crystal; space group; case; theory; E_surf [J m-2]
Y4In2O; P21/m, monoclinic; (10-1) surface plane; r²SCAN; 0.82
Hf2ZrGe2; P4/mbm, tetragonal; (110) surface plane; r²SCAN; 2.08
Cu3Nb2O8; P-1, triclinic; (01-1) surface plane; GGA-PBEsol; 0.60
Ni8ZnSi2; C2/m, monoclinic; (20-1) surface plane, spin-unpolarized; r²SCAN; 2.02
Sc3Se2S; Immm, orthorhombic; (105) surface plane; r²SCAN; 0.63
BaCaTi2O6; Amm2; (100) surface; r²SCAN+rVV10; 1.32
NdSmTe3; Pnma, orthorhombic; (100) surface plane; r²SCAN+rVV10; 0.66
K4Hf5O12; P-3m1; (10-12) surface; r²SCAN; 1.08